Calculated properties

N<sub>2</sub>VW (space group P-6m2, #187), (11-20) slab, 7.1 Å film / GGA-PBE / mean nearest-neighbour (NN) spacing: 2.044 Å / slab thickness d between the centres of the outermost atoms: 5.476 Å / minimum distance between any two atoms: 1.958 Å